{"compound": "rutile tin dioxide", "space_group": "P4₂/mnm", "system": "O-site P, on 1 of 16 sublattice sites", "method": "PBE+D3", "remark": "doubtful: it includes the strain energy of another functional's geometry", "substitution energy [eV]": 5.52}
{"compound": "CdZn₂S₃", "space_group": "I4̄m2", "system": "neutral O interstitial, calculated in a cell of 30 atoms", "method": "HSE06 hybrid DFT", "calculated largest eigenvalue gap in the neighborhood of the Fermi level [eV]": 2.690, "calculated energy separation between the highest filled and lowest empty states [eV]": 2.690}
{"compound": "rutile vanadium dioxide", "system": "(100) surface plane, 9.2 Å slab", "method": "DFT (PBE)", "density of states within about 0.2 eV of the Fermi energy [states/eV per atom]": 0.409, "spin polarisation of the electronic states near the Fermi level [%]": 97.99, "maximum atom-resolved spin moment [μ_B]": 1.002}
{"compound": "Pt₂Al₃", "space_group": "P3̄m1", "system": "(101̄0) surface plane, 11.0 Å slab", "method": "DFT (PBE)", "remark": "doubtful: the k-mesh, or the interpolation on it, may be too coarse", "density of states within about 0.2 eV of the Fermi energy [states/eV per atom]": 0.294}
{"compound": "TaTiRu₂", "space_group": "P4/mmm", "system": "(110) surface plane, 6.5 Å slab", "method": "PW91", "remark": "doubtful: it includes the strain energy of another functional's geometry", "γ_surf [J/m2]": 2.20}
{"compound": "MnFe₂Co", "space_group": "Imm2", "method": "MEAM (force field)", "remark": "without LO-TO splitting", "highest optical phonon frequency at Γ [1/cm]": 299}
{"compound": "W₂Ni", "space_group": "I4/mmm", "system": "(001) surface plane, 8.3 Å slab", "method": "RPBE", "density of states within about 0.2 eV of the Fermi energy [states/eV per atom]": 1.061}
{"compound": "TiO2", "system": "(110) film, about 8 Å thick, with Se for the outermost O", "method": "DFT (PBEsol)", "density of states within about 0.2 eV of the Fermi energy [states/eV per atom]": 0.655, "spin polarisation of the electronic states near the Fermi level [%]": 39.01, "maximum atom-resolved spin moment [μ_B]": 0.221}
{"compound": "BaNi₂PAs", "space_group": "I4mm", "method": "PET-OMat-S (machine-learned potential)", "lowest Γ-point phonon frequency excluding acoustic modes (imaginary reported as negative) [1/cm]": 48.24}
{"compound": "ZrSnS4", "space_group": "Imma", "method": "DFT (PBE)", "mean atomic volume [Å³/atom]": 24.5}
{"compound": "TiSSe", "space_group": "P3m1", "method": "PBE+D3(BJ)", "a-axis lattice constant [angstrom]": 3.418, "cell parameter along the c axis [angstrom]": 5.745, "mass per unit volume [g/cc]": 4.541, "average nearest-neighbor distance ⟨dNN⟩ [angstrom]": 2.449, "average distance from Se to its 3 nearest neighbors [angstrom]": 2.554}
{"compound": "wurtzite gallium phosphide", "space_group": "P6₃mc", "system": "(112̄0) surface plane, 5.7 Å slab", "measured": "GaP (F-43m): ionisation energy 5.86 eV", "method": "PBE+D3(BJ)", "ionisation energy [eV]": 5.65}
{"compound": "iron (Fe)", "space_group": "Fm3̄m", "system": "(110) surface plane, 6.0 Å slab", "measured": "Fe (phase not stated): work function 4.5 eV (single crystal, (110) face, stepped surface)", "method": "DFT (PBEsol)", "remark": "doubtful", "work function Φ [eV]": 4.48}
{"compound": "Al₂InGaTe₄", "space_group": "I222", "method": "PET-OMat-S (machine-learned potential)", "mean atomic volume [Å³/atom]": 29.8}
{"compound": "HfZr4", "space_group": "P-6m2", "method": "DFT-LDA", "density of states within about 0.4 eV of the Fermi energy [states/eV per atom]": 1.188}
{"compound": "strontium titanate (SrTiO₃)", "space_group": "Pm", "system": "Ti-site vanadium, on 1 of 6 sublattice sites", "method": "DFT (PBEsol)", "a-axis lattice constant [angstrom]": 3.875, "length of lattice vector b [angstrom]": 3.879, "cell parameter along the c axis [angstrom]": 3.881, "average distance from the dopant site to its 6 nearest neighbors [angstrom]": 1.905, "per-atom volume change ΔV/V0 [%]": -1.129}
{"compound": "Ti₄PdPt₃Sn₃Si", "space_group": "R3m", "method": "PET-OMAD-S (machine-learned potential)", "bulk elastic modulus [GPa]": 143}
{"compound": "BaSrTiPbO₆", "space_group": "Pmm2", "method": "revPBE", "remark": "doubtful: it includes the strain energy of another functional's geometry", "ΔEf [eV/atom]": -2.20}
{"compound": "Al₂InGa₃AsN₅", "space_group": "P3", "method": "DFT (PBE)", "remark": "doubtful: it includes the strain energy of another functional's geometry", "E_mix (ref. Al₂InGa₃As₆ and Al₂InGa₃N₆, both P31m) [meV per atom]": 116.4}
{"compound": "FeB-type titanium monosilicide", "system": "neutral B interstitial, calculated in a cell of 32 atoms", "method": "r2SCAN meta-GGA", "density of states within about 0.4 eV of the Fermi energy [states/eV per atom]": 0.400}
{"compound": "AlCu", "space_group": "R3̄m", "system": "neutral Al on the Cu site, calculated in a cell of 32 atoms", "method": "LDA (VWN)", "density of states within about 0.4 eV of the Fermi energy [states/eV per atom]": 0.314}
{"compound": "NiAuSn2", "space_group": "P-3m1", "system": "(11-20) surface, 6.3 Å film", "method": "DFT (PBE)", "work function Φ [eV]": 4.27}
{"compound": "ordered Ge₀.₈₇₅Si₀.₁₂₅", "space_group": "Pmm2", "system": "neutral vacancy on the Si sublattice, +3% equibiaxial strain in (100) ∥ cubic {110}, supercell size: 32 atoms", "method": "DFT (PBEsol)", "average outward relaxation of the first-neighbor shell around the defect [angstrom]": -0.146, "max. displacement of host atoms [angstrom]": 0.157}
{"compound": "NbRuCoAl", "space_group": "P4mm", "system": "(110) surface plane, 6.5 Å slab", "method": "DFT (PBEsol)", "average nearest-neighbor distance ⟨dNN⟩ [angstrom]": 2.514, "separation of the film's two opposite outermost atomic planes [angstrom]": 4.468, "shortest interatomic distance [angstrom]": 2.398}
{"compound": "ordered Mg₀.₅Zn₀.₅S", "space_group": "R3m", "method": "PET-OMAD-S (machine-learned potential)", "mean atomic volume [Å³/atom]": 20.8}
{"compound": "ZrTiNbN3", "space_group": "Imm2", "system": "(010) surface, 6.6 Å film", "method": "PET-OMAD-S (machine-learned potential)", "γ_surf [J/m2]": 1.22}
{"compound": "Ta₂Mo₂S₅Te₃", "space_group": "Cm", "system": "S-site Cl (site 3 of 5), on 1 of 10 sublattice sites", "method": "PBE+D3(BJ)", "a-axis lattice constant [angstrom]": 26.54, "length of lattice vector b [angstrom]": 3.258, "cell parameter along the c axis [angstrom]": 5.800, "average distance from the dopant site to its 3 nearest neighbors [angstrom]": 2.522, "per-atom volume change ΔV/V0 [%]": 0.680}
{"compound": "niobium oxyphosphate (NbPO₅)", "space_group": "P4/nmm", "method": "DFT (PBE)", "a-axis lattice constant [angstrom]": 6.486, "cell parameter along the c axis [angstrom]": 4.216, "mass per unit volume [g/cc]": 3.818, "average nearest-neighbor distance ⟨dNN⟩ [angstrom]": 1.603, "average distance from Nb to the nearest atom [angstrom]": 1.756}
{"compound": "CaZn2AsBi", "space_group": "P3m1", "system": "neutral Bi interstitial, 30-atom cell, from the pure elements", "method": "DFT (PBEsol)", "remark": "doubtful: it includes the strain energy of another functional's geometry", "defect formation energy [eV]": 2.02}
{"compound": "Sn₃Ge₃SeS₂Te₃", "space_group": "Cm", "method": "DFT-LDA", "mean atomic volume [Å³/atom]": 25.3}
{"compound": "Ti₃In", "system": "(0001)-oriented film, thickness ≈ 7 Å, Sn substituted for the outermost In", "method": "DFT (PBEsol)", "magnetic moment [μB per atom]": 0.52}
{"compound": "gallium telluride (GaTe)", "system": "two-dimensional structure", "method": "DFT (PBE)", "ionisation energy [eV]": 5.31}